Calculated properties

At the r2SCAN+D4 level, P4S10 (R3) shows a volume of 30.2 Å³ per atom.